r2SCAN meta-GGA gives Y2Mg (021) in Cmcm (top layer Mg, then Y) a directionally averaged tensile surface stress of 1.2 N/m.

r2SCAN meta-GGA gives stannite Cu2HgGeS4 (001) in I-42m (top layer a half layer of Cu, then 2 S) a directionally averaged tensile surface stress of -0.1 N/m.

r2SCAN meta-GGA gives WNi4P16 (001) in C2/c (top layer P, then P and NiP) a directionally averaged tensile surface stress of 1.7 N/m.

r2SCAN meta-GGA predicts that the (100) surface of La2Y3Pd2 in C2/m (ending in half a plane of Y over Y and LaPd) has a directionally averaged tensile surface stress of 0.4 N/m.

r2SCAN meta-GGA gives the (101) surface of Cr3Si4 in I4/mmm (ending in Si over Cr, Si, Cr, Si and Cr) a directionally averaged tensile surface stress of 2.4 N/m.

r2SCAN meta-GGA predicts that Mo2C (100) in Pnnm (top layer a half layer of C, then 2 Mo) has a directionally averaged tensile surface stress of 1.4 N/m.

r2SCAN meta-GGA predicts that Pd3PtS4 (100) in P4_2/m (top layer a half layer of Pd, then Pd and 2 S) has a directionally averaged tensile surface stress of 0.2 N/m.

r2SCAN meta-GGA gives GdZnTl (10-12) in P6_3/mmc (top layer ZnTl, then 2 Gd) a directionally averaged tensile surface stress of 0.6 N/m.

r2SCAN meta-GGA gives EuAl2Ge (001) in Pnma (top layer Al, then EuGe) a directionally averaged tensile surface stress of 1.2 N/m.

r2SCAN+rVV10 predicts that BiIn3Te2 (101) in I4/mmm (top layer a half layer of Bi, then In) has a directionally averaged tensile surface stress of 0.7 N/m.

r2SCAN meta-GGA gives Cd2BeO3 (310) in Cmc2_1 (top layer O, then Cd) a directionally averaged tensile surface stress of -0.7 N/m.

r2SCAN meta-GGA gives Y3PdPt2In3 (10-10) in P-62m (top layer a half layer of YPdIn, then In) a directionally averaged tensile surface stress of 0.9 N/m.